First-principles data

hexagonal CNb in P63/mmc, tantalum substitutional on niobium (Ta_Nb) (site 1 of 2), site fraction 1/24
functional: r2SCAN+SOC
density of states N(E) averaged over approximately E_F ± 0.4 eV: 0.370 states/eV per atom

trigonal GaGeO3 in P-31m
functional: SCAN+rVV10
E_form: -1.9 eV per atom

β-CCuNS in P63mc, titanium substitutional on copper (Ti_Cu), site fraction 1/8
functional: PBEsol+SOC
total spin magnetic moment of the cell: 3.001 μ_B
largest single-site spin moment (m_max): 1.573 μ_B
maximum absolute local orbital moment: 0.032 μ_B

rhombohedral CoLaO3 in R-3c, yttrium substitutional on lanthanum (Y_La), site fraction 1/8
functional: HSE06
unit cell dimension a: 5.385 Å
unit-cell parameter c: 12.88 Å
mean dopant–neighbour distance over the 9 closest atoms: 2.506 Å
change in average atomic volume: -0.878 %